* gas-phase dissociative ionization e⁻ + InCpMe2 → InMe2⁺ + Cp + 2 e⁻: B2GP-PLYP-D3(BJ)//ωB97X-D3(BJ) (remark: not checked against measurements) thermodynamic threshold (T = 0 K) 8.48 eV
* gas-phase dissociative electron attachment e⁻ + ZnEt(CF3) → ZnEt⁻ + CF3: B2GP-PLYP-D3(BJ)//ωB97X-D3(BJ) (remark: not checked against measurements) thermodynamic threshold (T = 0 K) 2.36 eV
* polar dissociation of an isolated TaCl₂Br₃ molecule to TaCl₂Br₂⁺ and Br⁻ by electron impact: B2GP-PLYP-D3(BJ)//ωB97X-D3(BJ) (remark: not checked against measurements) thermodynamic threshold (T = 0 K) 6.70 eV
* the gas-phase ion-pair formation e⁻ + LaEtCl2 → LaEtCl⁺ + Cl⁻ + e⁻: r²SCAN-D4//ωB97X-D3(BJ) (remark: not checked against measurements) thermodynamic threshold (T = 0 K) 7.02 eV